Calculated properties

We ran DFT-PBEsol on δ-TiH2 in Fm-3m and found that its density of states within about 0.4 eV of the Fermi level is 0.463 states/eV per atom.
When Zn substituting for In (site 4 of 4) in AuAgIn in P3m1 (1 in 16) is calculated with DFT-r2SCAN, the density of states within about 0.4 eV of the Fermi level is 0.281 states/eV per atom.
We ran DFT-HSE06 on Cu2HfNi in Pmn21, orthorhombic and found that its density of states within about 0.4 eV of the Fermi level is 0.360 states/eV per atom.
When an antimony atom occupying a silicon lattice site (4-fold site) in AlCa2Rh4Si3 in C222, orthorhombic (1 in 9) is calculated with HSE12s, the density of states within about 0.4 eV of the Fermi level is 0.326 states/eV per atom.
We ran r²SCAN+rVV10 on AgCu2Pt in R-3m, rhombohedral and found that its density of states within about 0.4 eV of the Fermi level is 0.346 states/eV per atom.
When the neutral strontium self-interstitial in Ge2MnNiSr in I-4m2, tetragonal (25-atom cell) is calculated with optPBE-vdW, the density of states within about 0.4 eV of the Fermi level is 0.602 states/eV per atom, the spin polarisation near the Fermi level is -15.83 %, the net spin moment of the cell is 13.79 μB and the largest spin moment on one atom is 2.904 μB.
We ran SCAN on Ir2Sn3Ti3 in P-62m, hexagonal and found that its density of states within about 0.4 eV of the Fermi level is 0.685 states/eV per atom.
We ran DFT-r2SCAN on Ca2Pt3InAl4 in P-4m2 and found that its density of states within about 0.4 eV of the Fermi level is 0.444 states/eV per atom.
We ran r²SCAN+SOC on La2CuSi2 in C2/m and found that its density of states within about 0.4 eV of the Fermi level is 0.577 states/eV per atom.
When Nb6S8Sn in P-3, trigonal is calculated with TM, the density of states within about 0.4 eV of the Fermi level is 0.321 states/eV per atom.
We ran DFT-PBEsol on C3NNb4Ru4 in I4mm, tetragonal and found that its density of states within about 0.4 eV of the Fermi level is 0.663 states/eV per atom, its shear modulus (Hill average) is 174.2 GPa, its Young's modulus (Hill average) is 438.2 GPa, its highest zone-centre vibration of the computed cell is 720.5 cm⁻¹, its Poisson's ratio (Hill average) is 0.257 and its longitudinal speed of sound in a polycrystal is 7.473 km/s.
When a neutral boron interstitial defect in AgCuHf2 in P4mm, tetragonal (32-atom cell) is calculated with DFT-HSE06, the density of states within about 0.4 eV of the Fermi level is 0.360 states/eV per atom.
When NiAgIn4 in P4/mmm is calculated with r²SCAN+rVV10, the density of states within about 0.4 eV of the Fermi level is 0.378 states/eV per atom.
When a neutral magnesium-on-indium antisite defect in In2Mg in I4/mmm, tetragonal (27-atom cell) is calculated with AM05, the density of states within about 0.4 eV of the Fermi level is 0.433 states/eV per atom.
We ran DFT-PBEsol on a rhodium atom occupying a zirconium lattice site in rock-salt zirconium nitride in Fm-3m, cubic (1 in 16) and found that its density of states within about 0.4 eV of the Fermi level is 0.313 states/eV per atom.
When Cu5MgO8 in I-4m2, tetragonal is calculated with DFT-r2SCAN (remark: not the ground state; doubtful: the cells may be in different spin or electronic states, so their differences needn't come from the stated change), the density of states within about 0.4 eV of the Fermi level is 0.262 states/eV per atom and the spin polarisation near the Fermi level is 70.65 %.